Computed values

Task: estimate the transition-state theory on rev-vdW-DF2//r2SCAN+rVV10 result for the reaction O-[C3H9Si]* + MoO2Cl2 → O-MoOCl2(O[C3H9Si])* at a full inhibitor layer of (dimethylamino)trimethylsilane (bound by SiMe3(NMe2) + H* → SiC3H9* + C2H7N; 3.4 per nm²), less one molecule per cell, on a-TiO$_2$ (4.1 OH/nm²) (surface cell area 1.46 nm², p = 10 Pa) (remark: not checked against measurements; one patch of a glass that a learned potential made; the product can fall back, so it assumes a further step that takes 1 s; with estimated vibrations).
Answer: log10 of the net turnover frequency in s⁻¹ at 250 °C, neglecting competing reactions -10.3, log10 of the net turnover frequency in s⁻¹ at 400 °C, neglecting competing reactions -10.1 and log10 of the net turnover frequency in s⁻¹ at 550 °C, neglecting competing reactions -10.9

Q: What does transition-state theory on optB88-vdW//r2SCAN+rVV10 give for the reaction [C5H5N]* + Ru(chd)(CO)3 → [C5H5N]Ru(chd)(CO)2* + CO (Ru(chd)(CO)3 = tricarbonyl(1,3-cyclohexadiene)ruthenium) at a full inhibitor layer of pyridine (bound by pyridine → pyridine*; 2.5 per nm²) on bare Ru(0001) slab (surface cell area 1.57 nm², p = 10 Pa) (remark: not checked against measurements; with estimated vibrations)?
A: The log10 of the net turnover frequency in s⁻¹ at 150 °C, neglecting competing reactions is -14.1, the log10 of the net turnover frequency in s⁻¹ at 250 °C, neglecting competing reactions is -12.2 and the log10 of the net turnover frequency in s⁻¹ at 350 °C, neglecting competing reactions is -10.8.

Task: estimate the transition-state theory on optB88-vdW//r2SCAN+rVV10 result for the reaction MoCl5 → MoCl4* + Cl* at a full inhibitor layer of 1-octanethiol (bound by OctSH → C8H17S* + ½ H2; 5.9 per nm²), less one molecule per cell, on bare Mo(110) slab (surface cell area 1.54 nm², p = 10 Pa) (remark: not checked against measurements; each molecule is taken to wait as the bound ion; from a constrained structure, not a true saddle; its electronic state is in doubt; the adsorbed precursor is ionized, so this holds only at about one per cell; the inhibitors move aside, over an unknown barrier; the reference layer relaxed to a lower form; the top may be a constrained point on the way into the layer; with estimated vibrations).
Answer: log10 of the net turnover frequency in s⁻¹ at 250 °C, neglecting competing reactions 1.5, log10 of the net turnover frequency in s⁻¹ at 400 °C, neglecting competing reactions 1.1 and log10 of the net turnover frequency in s⁻¹ at 550 °C, neglecting competing reactions 0.8

Task: estimate the transition-state theory on HSE06-D3(BJ)//r2SCAN+rVV10 result for the reaction O-H* + HfCl4 → O-HfCl3* + HCl at a full inhibitor layer of butanoic acid (bound by nPrCOOH + OH* → C4H7O2* + H2O; 3.4 per nm²), less one molecule per cell, on a-SiO$_2$ (4.1 OH/nm²) (surface cell area 1.45 nm², p = 10 Pa) (remark: not checked against measurements; an unconfirmed saddle; one patch of a glass that a learned potential made; the separated products may be too high; the slab has a lower form; with estimated vibrations).
Answer: log10 of the net turnover frequency in s⁻¹ at 150 °C, neglecting competing reactions 3.5, log10 of the net turnover frequency in s⁻¹ at 250 °C, neglecting competing reactions 4.1 and log10 of the net turnover frequency in s⁻¹ at 350 °C, neglecting competing reactions 4.1

Task: estimate the transition-state theory on ωB97M-V//r2SCAN+rVV10 result for the reaction [C5H7O2]* + Mo(MeCp)(CO)2(NO) → [C5H7O2]Mo(MeCp)(CO)(NO)* + CO (Mo(MeCp)(CO)2(NO) = dicarbonyl(methylcyclopentadienyl)(nitrosyl)molybdenum) at a full inhibitor layer of acetylacetone (enol) (bound by Hacac + NH2* → C5H7O2* + NH3; 3.4 per nm²), less one molecule per cell, on amorphous Si3N4 with 4.3 NH2 and 4.3 NH per nm² (1.16 nm² cell, gas at 10 Pa) (remark: not checked against measurements; an unconfirmed saddle; its edge-sharing tetrahedra may be unusually reactive; one patch of a glass that a learned potential made; the slab has a lower form; with estimated vibrations).
Answer: log10 of the net turnover frequency in s⁻¹ at 150 °C, neglecting competing reactions -14.1, log10 of the net turnover frequency in s⁻¹ at 250 °C, neglecting competing reactions -11.6 and log10 of the net turnover frequency in s⁻¹ at 350 °C, neglecting competing reactions -9.8

Task: estimate the transition-state theory on r2SCAN+rVV10 result for the reaction [C4H10O3Si]H* + MoO2Cl2 → [C4H10O3Si]MoO2Cl* + HCl at a full inhibitor layer of butyltrihydroxysilane (bound by Si(nBu)(OH)3 + OH* → SiC4H11O3* + H2O; 3.6 per nm²), less one molecule per cell, on a-Al$_2$O$_3$ (7.2 OH/nm²) (surface cell area 1.11 nm², p = 10 Pa) (remark: not checked against measurements; an unconfirmed saddle; one patch of a glass that a learned potential made; the reference layer relaxed to a lower form; the separated products may be too high; the slab has a lower form; with estimated vibrations).
Answer: log10 of the net turnover frequency in s⁻¹ at 250 °C, neglecting competing reactions -1.2, log10 of the net turnover frequency in s⁻¹ at 400 °C, neglecting competing reactions -1.0 and log10 of the net turnover frequency in s⁻¹ at 550 °C, neglecting competing reactions -0.8

Q: What does transition-state theory on optB88-vdW//r2SCAN+rVV10 give for the reaction O-[C3H9Si]* + MoO2Cl2 → O-MoOCl2(O[C3H9Si])* at a full inhibitor layer of (dimethylamino)trimethylsilane (bound by SiMe3(NMe2) + H* → SiC3H9* + C2H7N; 2.5 per nm²) on a-HfO$_2$ (6.7 OH/nm²) (surface cell area 1.19 nm², p = 10 Pa) (remark: not checked against measurements; an unconfirmed saddle; one patch of a glass that a learned potential made; the product can fall back, so it assumes a further step that takes 1 s; with estimated vibrations)?
A: The log10 of the net turnover frequency in s⁻¹ at 250 °C, neglecting competing reactions is -4.7, the log10 of the net turnover frequency in s⁻¹ at 400 °C, neglecting competing reactions is -6.6 and the log10 of the net turnover frequency in s⁻¹ at 550 °C, neglecting competing reactions is -7.9.

Q: What does transition-state theory on optB88-vdW//r2SCAN+rVV10 give for the reaction Hf(OtBu)4 → Hf(OtBu)3* + OtBu* (Hf(OtBu)4 = tetrakis(tert-butoxo)hafnium) at a full inhibitor layer of pyridine (bound by pyridine → C5H4N* + ½ H2; 4.7 per nm²), less one molecule per cell, on bare W(110) slab (surface cell area 1.48 nm², p = 10 Pa) (remark: not checked against measurements; from a constrained structure, not a true saddle; the final products' energy is unknown; the inhibitors move aside, over an unknown barrier; with estimated vibrations)?
A: The log10 of the net turnover frequency in s⁻¹ at 150 °C, neglecting competing reactions is -36.1, the log10 of the net turnover frequency in s⁻¹ at 250 °C, neglecting competing reactions is -30.6 and the log10 of the net turnover frequency in s⁻¹ at 350 °C, neglecting competing reactions is -26.9.

Task: estimate the transition-state theory on optB88-vdW//r2SCAN+rVV10 result for the reaction EtSH → SEt* + H* (by S-H scission; EtSH = ethanethiol) on bare Cu(111) slab (surface cell area 0.88 nm², p = 10 Pa) (remark: r2SCAN+rVV10 missed its lab check on sticking probabilities; assumes that the H is carried off).
Answer: log10 of the net turnover frequency in s⁻¹ at 150 °C, neglecting competing reactions 4.1, log10 of the net turnover frequency in s⁻¹ at 250 °C, neglecting competing reactions 3.6, log10 of the net turnover frequency in s⁻¹ at 350 °C, neglecting competing reactions 3.2 and log10 of the net turnover frequency in s⁻¹ at 450 °C, neglecting competing reactions 3.0

Q: What does transition-state theory on optB88-vdW//r2SCAN+rVV10 give for the reaction O-H* + Mo(MeCp)(CO)2(NO) → O-Mo(CO)2(NO)* + MeCpH (Mo(MeCp)(CO)2(NO) = dicarbonyl(methylcyclopentadienyl)(nitrosyl)molybdenum) on Cu$_2$O(100) with 5.6 bridging OH per 100 Å² (model for the native oxide on copper) (surface cell area 1.43 nm², p = 10 Pa) (remark: r2SCAN+rVV10 missed its lab check on sticking probabilities)?
A: The log10 of the net turnover frequency in s⁻¹ at 150 °C, neglecting competing reactions is -5.0, the log10 of the net turnover frequency in s⁻¹ at 250 °C, neglecting competing reactions is -4.4, the log10 of the net turnover frequency in s⁻¹ at 350 °C, neglecting competing reactions is -3.9 and the log10 of the net turnover frequency in s⁻¹ at 450 °C, neglecting competing reactions is -3.6.

Q: What does transition-state theory on rev-vdW-DF2//r2SCAN+rVV10 give for the reaction [C6H6N]* + MoO2Br2 → Br* + [C6H6N]MoO2Br at a full inhibitor layer of aniline (bound by aniline → C6H6N* + ½ H2; 4.5 per nm²) on clean TiN (100) facet (surface cell area 1.78 nm², p = 10 Pa) (remark: not checked against measurements; from a constrained structure, not a true saddle; in the adsorbed product the ligand only bridges to the surface; its electronic state is in doubt; other bonds change too; the top may be a constrained point on the way into the layer; with estimated vibrations)?
A: The log10 of the net turnover frequency in s⁻¹ at 250 °C, neglecting competing reactions is -20.8, the log10 of the net turnover frequency in s⁻¹ at 400 °C, neglecting competing reactions is -16.5 and the log10 of the net turnover frequency in s⁻¹ at 550 °C, neglecting competing reactions is -13.8.

Task: estimate the transition-state theory on optB88-vdW//r2SCAN+rVV10 result for the reaction Si-H* + Mo(C6H6)2 → Si-Mo(C6H6)(C6H6·H)* on H-passivated Si(100)-2×1 with each dimer atom bonded to one H (surface cell area 1.18 nm², p = 10 Pa) (remark: r2SCAN+rVV10 missed its lab check on sticking probabilities; a lower path may exist; a structure isn't fully relaxed; with estimated vibrations).
Answer: log10 of the net turnover frequency in s⁻¹ at 150 °C, neglecting competing reactions -16.1, log10 of the net turnover frequency in s⁻¹ at 250 °C, neglecting competing reactions -12.9, log10 of the net turnover frequency in s⁻¹ at 350 °C, neglecting competing reactions -10.6 and log10 of the net turnover frequency in s⁻¹ at 450 °C, neglecting competing reactions -9.3

Task: estimate the transition-state theory on ωB97M-V//r2SCAN+rVV10 result for the reaction N-H* + Ru(C6H6)(chd) → N-Ru(chd)(C6H6·H)* (Ru(C6H6)(chd) = (benzene)(1,3-cyclohexadiene)ruthenium) on AlN(0001) with 0.75 ML NH$_2$ + 0.25 ML NH$_3$ on the surface Al atoms (surface cell area 1.00 nm², p = 10 Pa) (remark: r2SCAN+rVV10 missed its lab check on sticking probabilities; a higher saddle may lie on the way; a lower path may exist; the polar slab has an unscreened field; the product can fall back, so it assumes a further step that takes 1 s; with estimated vibrations).
Answer: log10 of the net turnover frequency in s⁻¹ at 150 °C, neglecting competing reactions -42.8, log10 of the net turnover frequency in s⁻¹ at 250 °C, neglecting competing reactions -37.5, log10 of the net turnover frequency in s⁻¹ at 350 °C, neglecting competing reactions -33.9 and log10 of the net turnover frequency in s⁻¹ at 450 °C, neglecting competing reactions -31.3

Task: estimate the transition-state theory on optB88-vdW//r2SCAN+rVV10 result for the reaction [C2H5O]* + Hf(NMe2)4 → NMe2* + [C2H5O]Hf(NMe2)3 (Hf(NMe2)4 = tetrakis(dimethylamido)hafnium) at a full inhibitor layer of ethanol (bound by EtOH + OH* → C2H5O* + H2O; 4.5 per nm²) on hydroxylated monoclinic ZrO2(-111), with 4.5 bridging OH per nm² (1.33 nm² cell, gas at 10 Pa) (remark: not checked against measurements; from a constrained structure, not a true saddle; other bonds change too; with estimated vibrations).
Answer: log10 of the net turnover frequency in s⁻¹ at 150 °C, neglecting competing reactions -17.8, log10 of the net turnover frequency in s⁻¹ at 250 °C, neglecting competing reactions -15.9 and log10 of the net turnover frequency in s⁻¹ at 350 °C, neglecting competing reactions -14.7